Computed values

TiNiSi in F4̄3m, +2.4% strain along [001], no Poisson relaxation
functional: TASK
directional harmonic mean hole mass ⟨1/mh*⟩⁻¹: 0.873 m_e

antifluorite dilithium telluride
functional: GGA-PBEsol
directional harmonic mean hole mass ⟨1/mh*⟩⁻¹: 0.448 m_e
max. Γ phonon freq. (computed cell): 399.1 cm^-1

CaBe2P2 in P-3m1
functional: r²SCAN+D3(BJ)
directional harmonic mean hole mass ⟨1/mh*⟩⁻¹: 0.274 m_e

B₄P₃N in P4̄3m
functional: GGA-PBEsol
directional harmonic mean hole mass ⟨1/mh*⟩⁻¹: 0.268 m_e
G_VRH: 184.4 GPa
polycrystalline Young's modulus (Hill): 421.0 GPa
max. Γ phonon freq. (computed cell): 869.4 cm^-1
mixing energy relative to BP and BN in the F4̄3m structure: 341.3 meV/atom
Voigt-Reuss-Hill Poisson ratio ν_VRH: 0.142

2H-tin(IV) sulfide, biaxially strained by -1% in the (0001) plane
functional: PBE+D3
directional harmonic mean hole mass ⟨1/mh*⟩⁻¹: 0.765 m_e

stishovite (silicon dioxide), ε_[110] = -2.4%, uniaxial
functional: GLLB-SC
directional harmonic mean hole mass ⟨1/mh*⟩⁻¹: 1.565 m_e

TaInN₂ in P3m1
functional: GGA-PBEsol
remark: doubtful: the gap is so narrow that the bands may be inverted
directional harmonic mean hole mass ⟨1/mh*⟩⁻¹: 0.384 m_e

zinc-blende aluminium phosphide, biaxially strained by -1.5% in the (001) plane
functional: GGA-PBE
directional harmonic mean hole mass ⟨1/mh*⟩⁻¹: 0.350 m_e
elastic strain energy: 3.850 meV/atom
⟨σ∥⟩ (tension positive): -1.991 GPa

ZnSiN2 in P3m1, +2% biaxial strain in the (10-10) plane
functional: GGA-PBEsol
directional harmonic mean hole mass ⟨1/mh*⟩⁻¹: 0.570 m_e
G_VRH: 93.55 GPa
polycrystalline Young's modulus (Hill): 234.2 GPa
elastic strain energy: 8.763 meV/atom
⟨σ∥⟩ (tension positive): 7.058 GPa

boron nitride in P6̄m2, biaxially strained by -3% in the (0001) plane
functional: rev-vdW-DF2
remark: doubtful
directional harmonic mean hole mass ⟨1/mh*⟩⁻¹: 0.874 m_e

elpasolite dicesium sodium yttrium hexachloride
functional: GGA-PBEsol
remark: doubtful
directional harmonic mean hole mass ⟨1/mh*⟩⁻¹: 1.734 m_e

MgZnSSe in Pmm2, biaxially strained by +2.4% in the (010) plane
functional: GGA-PBEsol
directional harmonic mean hole mass ⟨1/mh*⟩⁻¹: 0.381 m_e
G_VRH: 22.09 GPa
polycrystalline Young's modulus (Hill): 58.31 GPa
elastic strain energy: 7.448 meV/atom
⟨σ∥⟩ (tension positive): 2.428 GPa

zinc-blende CdTe in F-43m, +1.5% uniaxial strain along [001]
functional: GGA-PBE
directional harmonic mean hole mass ⟨1/mh*⟩⁻¹: 0.131 m_e
elastic strain energy: 0.577 meV/atom
uniaxial stress (+ tensile, − compressive): 0.356 GPa
measured: unstrained CdTe (F-43m): hole mass 0.63 m_e

YScAl₂N₄ in P4mm
functional: r²SCAN
directional harmonic mean hole mass ⟨1/mh*⟩⁻¹: 0.391 m_e

VFeBi in F-43m
functional: DFT-LDA
directional harmonic mean hole mass ⟨1/mh*⟩⁻¹: 1.093 m_e

layered lithium niobite, P = 8 GPa
functional: r²SCAN
directional harmonic mean hole mass ⟨1/mh*⟩⁻¹: 0.605 m_e